## monoclinic Al2As3BiGa2 (No. 6), point defect P_As (site 2 of 3), 1 in 12
PET-OMAD-S (machine-learned potential) results
substitution energy: -0.08 eV

## InBP2 (R3m), Sn substituting for In, 1 in 7
GGA-PBEsol results
substitution energy: 0.52 eV

## rhombohedral indium aluminum oxide In3AlO6 (No. 146), point defect Hg_In (site 3 of 3), 1 in 12
optB88-vdW results
remark: doubtful: it includes the strain energy of another functional's geometry
substitution energy: 3.92 eV

## cubic LiPd7 intermetallic (No. 225), point defect Ga_Li, 1 in 4
r²SCAN results
remark: doubtful
substitution energy: -0.46 eV

## aktashite (As4Cu6Hg3S12), point defect O_S (site 4 of 4), 1 in 12
r²SCAN results
remark: doubtful: it includes the strain energy of another functional's geometry
substitution energy: -0.66 eV

## CuPt-ordered AlAs2Ga, point defect Se_As (next to 1 Al and 3 Ga), 1 in 14
PBEsol+D3 results
remark: doubtful: it includes the strain energy of another functional's geometry
substitution energy: 0.44 eV

## orthorhombic calcium copper oxide CaCu2O3 (No. 59), point defect Li_Cu, 1 in 8
PBE+D3(BJ) results
remark: doubtful: it includes the strain energy of another functional's geometry
substitution energy: -2.42 eV

## tetragonal copper aluminum chromium sulfide CuAlCr4S8 (No. 119), point defect Cd_Cr, 1 in 8
GGA-PBE results
substitution energy: 1.63 eV

## monoclinic S5TeZn6 (No. 8), point defect In_Zn (site 5 of 6), 1 in 12
GGA-PBE results
substitution energy: 1.32 eV

## Ga2SeS (P-6m2), Cd substituting for Ga (next to 1 Ga and 3 S), 1 in 16
optB88-vdW results
remark: doubtful: it includes the strain energy of another functional's geometry
substitution energy: 1.03 eV

## trigonal As2Ga2InSb (No. 156), point defect Fe_Ga (next to 1 As and 3 Sb), 1 in 8
LDA results
remark: doubtful
substitution energy: 1.71 eV

## trigonal SeTeZn2 (No. 156), point defect P_Te, 1 in 9
GGA-PBE results
remark: doubtful: it includes the strain energy of another functional's geometry
substitution energy: 0.87 eV